Task: estimate the r2SCAN+rVV10 result for amorphous ITO (Sn:In = 73:27) (remark: a learned potential made the glass).
Answer: harmonic specific heat at 100 K 0.157 J g⁻¹ K⁻¹, harmonic specific heat at 150 K 0.233 J g⁻¹ K⁻¹, harmonic specific heat at 200 K 0.292 J g⁻¹ K⁻¹, harmonic specific heat at 250 K 0.336 J g⁻¹ K⁻¹, harmonic specific heat at 300 K 0.369 J g⁻¹ K⁻¹ and harmonic specific heat at 400 K 0.410 J g⁻¹ K⁻¹

Q: What does r2SCAN+rVV10 give for amorphous Hf-Zr-La-Mg-O (cation ratio Hf:Zr:La:Mg = 38:29:21:12) (remark: a learned potential made the glass)?
A: The harmonic specific heat at 100 K is 0.146 J g⁻¹ K⁻¹, the harmonic specific heat at 150 K is 0.220 J g⁻¹ K⁻¹, the harmonic specific heat at 200 K is 0.276 J g⁻¹ K⁻¹, the harmonic specific heat at 250 K is 0.318 J g⁻¹ K⁻¹, the harmonic specific heat at 300 K is 0.347 J g⁻¹ K⁻¹ and the harmonic specific heat at 400 K is 0.384 J g⁻¹ K⁻¹.

Task: estimate the r2SCAN+rVV10 result for amorphous germanium-antimony-sulfur (37 at.% Ge, 24 at.% Sb and 39 at.% S) (remark: a learned potential made the glass).
Answer: harmonic specific heat at 100 K 0.226 J g⁻¹ K⁻¹, harmonic specific heat at 150 K 0.281 J g⁻¹ K⁻¹, harmonic specific heat at 200 K 0.310 J g⁻¹ K⁻¹, harmonic specific heat at 250 K 0.327 J g⁻¹ K⁻¹, harmonic specific heat at 300 K 0.337 J g⁻¹ K⁻¹ and harmonic specific heat at 400 K 0.348 J g⁻¹ K⁻¹

Q: What does DFT (r2SCAN) give for Nb7Si3 glass (remark: a learned potential made the glass)?
A: The harmonic specific heat at 100 K is 0.178 J g⁻¹ K⁻¹, the harmonic specific heat at 150 K is 0.240 J g⁻¹ K⁻¹, the harmonic specific heat at 200 K is 0.275 J g⁻¹ K⁻¹, the harmonic specific heat at 250 K is 0.295 J g⁻¹ K⁻¹, the harmonic specific heat at 300 K is 0.307 J g⁻¹ K⁻¹ and the harmonic specific heat at 400 K is 0.320 J g⁻¹ K⁻¹.

Task: estimate the DFT (r2SCAN) result for molybdenum-silicon glass (63 at.% Mo and 37 at.% Si) (remark: a learned potential made the glass).
Answer: harmonic specific heat at 100 K 0.172 J g⁻¹ K⁻¹, harmonic specific heat at 150 K 0.238 J g⁻¹ K⁻¹, harmonic specific heat at 200 K 0.276 J g⁻¹ K⁻¹, harmonic specific heat at 250 K 0.299 J g⁻¹ K⁻¹, harmonic specific heat at 300 K 0.313 J g⁻¹ K⁻¹ and harmonic specific heat at 400 K 0.329 J g⁻¹ K⁻¹

Task: estimate the DFT (r2SCAN) result for zirconium-tungsten-silicon glass (67 at.% Zr, 28 at.% W and 5 at.% Si) (remark: a learned potential made the glass).
Answer: harmonic specific heat at 500 K 0.215 J g⁻¹ K⁻¹ and harmonic specific heat at 600 K 0.216 J g⁻¹ K⁻¹

Task: estimate the r2SCAN+rVV10 result for amorphous In/Mg-doped ZnO (13 cation % In and 8 cation % Mg) (remark: a learned potential made the glass).
Answer: harmonic specific heat at 500 K 0.552 J g⁻¹ K⁻¹ and harmonic specific heat at 600 K 0.566 J g⁻¹ K⁻¹

Task: estimate the r2SCAN+rVV10 result for amorphous silicon (2.378 g/cc) (remark: a learned potential made the glass).
Answer: harmonic specific heat at 100 K 0.289 J g⁻¹ K⁻¹, harmonic specific heat at 150 K 0.452 J g⁻¹ K⁻¹, harmonic specific heat at 200 K 0.575 J g⁻¹ K⁻¹, harmonic specific heat at 250 K 0.658 J g⁻¹ K⁻¹, harmonic specific heat at 300 K 0.715 J g⁻¹ K⁻¹ and harmonic specific heat at 400 K 0.782 J g⁻¹ K⁻¹

Task: estimate the r2SCAN+rVV10 result for amorphous Si-K-P-O (cation ratio Si:K:P = 55:30:15) (remark: a learned potential made the glass).
Answer: harmonic specific heat at 100 K 0.326 J g⁻¹ K⁻¹, harmonic specific heat at 150 K 0.460 J g⁻¹ K⁻¹, harmonic specific heat at 200 K 0.567 J g⁻¹ K⁻¹, harmonic specific heat at 250 K 0.655 J g⁻¹ K⁻¹, harmonic specific heat at 300 K 0.729 J g⁻¹ K⁻¹ and harmonic specific heat at 400 K 0.840 J g⁻¹ K⁻¹

Q: What does r2SCAN+rVV10 give for amorphous SiN0.075 (2.479 g/cc) (remark: a learned potential made the glass)?
A: The harmonic specific heat at 100 K is 0.285 J g⁻¹ K⁻¹, the harmonic specific heat at 150 K is 0.447 J g⁻¹ K⁻¹, the harmonic specific heat at 200 K is 0.571 J g⁻¹ K⁻¹, the harmonic specific heat at 250 K is 0.658 J g⁻¹ K⁻¹, the harmonic specific heat at 300 K is 0.719 J g⁻¹ K⁻¹ and the harmonic specific heat at 400 K is 0.793 J g⁻¹ K⁻¹.

Q: What does r2SCAN+rVV10 give for amorphous germanium-tellurium-selenium-sulfur (14 at.% Ge, 36 at.% Te, 25 at.% Se and 25 at.% S) (remark: a learned potential made the glass)?
A: The harmonic specific heat at 100 K is 0.204 J g⁻¹ K⁻¹, the harmonic specific heat at 150 K is 0.241 J g⁻¹ K⁻¹, the harmonic specific heat at 200 K is 0.261 J g⁻¹ K⁻¹, the harmonic specific heat at 250 K is 0.272 J g⁻¹ K⁻¹, the harmonic specific heat at 300 K is 0.279 J g⁻¹ K⁻¹ and the harmonic specific heat at 400 K is 0.287 J g⁻¹ K⁻¹.

Task: estimate the r2SCAN+rVV10 result for amorphous Ti67Bi33 oxide (remark: a learned potential made the glass).
Answer: harmonic specific heat at 100 K 0.175 J g⁻¹ K⁻¹, harmonic specific heat at 150 K 0.260 J g⁻¹ K⁻¹, harmonic specific heat at 200 K 0.327 J g⁻¹ K⁻¹, harmonic specific heat at 250 K 0.376 J g⁻¹ K⁻¹, harmonic specific heat at 300 K 0.412 J g⁻¹ K⁻¹ and harmonic specific heat at 400 K 0.457 J g⁻¹ K⁻¹

Q: What does r2SCAN+rVV10 give for amorphous Ta-Al-Ti-O (cation ratio Ta:Al:Ti = 38:36:26) (remark: a learned potential made the glass)?
A: The harmonic specific heat at 100 K is 0.161 J g⁻¹ K⁻¹, the harmonic specific heat at 150 K is 0.252 J g⁻¹ K⁻¹, the harmonic specific heat at 200 K is 0.326 J g⁻¹ K⁻¹, the harmonic specific heat at 250 K is 0.385 J g⁻¹ K⁻¹, the harmonic specific heat at 300 K is 0.430 J g⁻¹ K⁻¹ and the harmonic specific heat at 400 K is 0.490 J g⁻¹ K⁻¹.

Q: What does DFT (r2SCAN) give for copper-yttrium-aluminum-silicon glass (56 at.% Cu, 21 at.% Y, 8 at.% Al and 15 at.% Si) (remark: a learned potential made the glass)?
A: The harmonic specific heat at 500 K is 0.401 J g⁻¹ K⁻¹ and the harmonic specific heat at 600 K is 0.404 J g⁻¹ K⁻¹.

Task: estimate the r2SCAN+rVV10 result for amorphous tin-selenium (7 at.% Sn and 93 at.% Se) (remark: a learned potential made the glass).
Answer: harmonic specific heat at 500 K 0.300 J g⁻¹ K⁻¹ and harmonic specific heat at 600 K 0.302 J g⁻¹ K⁻¹

Q: What does DFT (r2SCAN) give for cobalt-molybdenum-boron glass (71 at.% Co, 5 at.% Mo and 24 at.% B) (remark: a learned potential made the glass)?
A: The harmonic specific heat at 100 K is 0.214 J g⁻¹ K⁻¹, the harmonic specific heat at 150 K is 0.307 J g⁻¹ K⁻¹, the harmonic specific heat at 200 K is 0.366 J g⁻¹ K⁻¹, the harmonic specific heat at 250 K is 0.403 J g⁻¹ K⁻¹, the harmonic specific heat at 300 K is 0.429 J g⁻¹ K⁻¹ and the harmonic specific heat at 400 K is 0.459 J g⁻¹ K⁻¹.

Q: What does r2SCAN+rVV10 give for amorphous germanium-tellurium-selenium (26 at.% Ge, 22 at.% Te and 52 at.% Se) (remark: a learned potential made the glass)?
A: The harmonic specific heat at 100 K is 0.199 J g⁻¹ K⁻¹, the harmonic specific heat at 150 K is 0.236 J g⁻¹ K⁻¹, the harmonic specific heat at 200 K is 0.254 J g⁻¹ K⁻¹, the harmonic specific heat at 250 K is 0.263 J g⁻¹ K⁻¹, the harmonic specific heat at 300 K is 0.269 J g⁻¹ K⁻¹ and the harmonic specific heat at 400 K is 0.275 J g⁻¹ K⁻¹.

Q: What does r2SCAN+rVV10 give for amorphous As26Ge14S60 (remark: a learned potential made the glass)?
A: The harmonic specific heat at 100 K is 0.273 J g⁻¹ K⁻¹, the harmonic specific heat at 150 K is 0.355 J g⁻¹ K⁻¹, the harmonic specific heat at 200 K is 0.406 J g⁻¹ K⁻¹, the harmonic specific heat at 250 K is 0.437 J g⁻¹ K⁻¹, the harmonic specific heat at 300 K is 0.457 J g⁻¹ K⁻¹ and the harmonic specific heat at 400 K is 0.478 J g⁻¹ K⁻¹.

Task: estimate the DFT (r2SCAN) result for amorphous Zr70Cu30 (remark: a learned potential made the glass).
Answer: harmonic specific heat at 500 K 0.296 J g⁻¹ K⁻¹ and harmonic specific heat at 600 K 0.298 J g⁻¹ K⁻¹

Task: estimate the r2SCAN+rVV10 result for amorphous silicon-nitrogen-oxygen-hydrogen (30 at.% Si, 25 at.% N, 10 at.% O and 35 at.% H, 2.206 g/cc) (remark: a learned potential made the glass).
Answer: harmonic specific heat at 500 K 1.21 J g⁻¹ K⁻¹ and harmonic specific heat at 600 K 1.32 J g⁻¹ K⁻¹

Q: What does r2SCAN+rVV10 give for amorphous Si67Ti20Li13 oxide (remark: a learned potential made the glass)?
A: The harmonic specific heat at 100 K is 0.277 J g⁻¹ K⁻¹, the harmonic specific heat at 150 K is 0.433 J g⁻¹ K⁻¹, the harmonic specific heat at 200 K is 0.562 J g⁻¹ K⁻¹, the harmonic specific heat at 250 K is 0.668 J g⁻¹ K⁻¹, the harmonic specific heat at 300 K is 0.756 J g⁻¹ K⁻¹ and the harmonic specific heat at 400 K is 0.885 J g⁻¹ K⁻¹.

Q: What does DFT (r2SCAN) give for cobalt-tantalum-boron glass (66 at.% Co, 12 at.% Ta and 22 at.% B) (remark: a learned potential made the glass)?
A: The harmonic specific heat at 100 K is 0.181 J g⁻¹ K⁻¹, the harmonic specific heat at 150 K is 0.251 J g⁻¹ K⁻¹, the harmonic specific heat at 200 K is 0.293 J g⁻¹ K⁻¹, the harmonic specific heat at 250 K is 0.321 J g⁻¹ K⁻¹, the harmonic specific heat at 300 K is 0.339 J g⁻¹ K⁻¹ and the harmonic specific heat at 400 K is 0.361 J g⁻¹ K⁻¹.

Task: estimate the DFT (r2SCAN) result for amorphous Co65B15Hf14Cr6 (remark: a learned potential made the glass).
Answer: harmonic specific heat at 100 K 0.188 J g⁻¹ K⁻¹, harmonic specific heat at 150 K 0.253 J g⁻¹ K⁻¹, harmonic specific heat at 200 K 0.289 J g⁻¹ K⁻¹, harmonic specific heat at 250 K 0.311 J g⁻¹ K⁻¹, harmonic specific heat at 300 K 0.325 J g⁻¹ K⁻¹ and harmonic specific heat at 400 K 0.341 J g⁻¹ K⁻¹

Task: estimate the r2SCAN+rVV10 result for amorphous Hf25.5Al7.5Zr4.5O45N17.5 (remark: a learned potential made the glass).
Answer: harmonic specific heat at 500 K 0.359 J g⁻¹ K⁻¹ and harmonic specific heat at 600 K 0.372 J g⁻¹ K⁻¹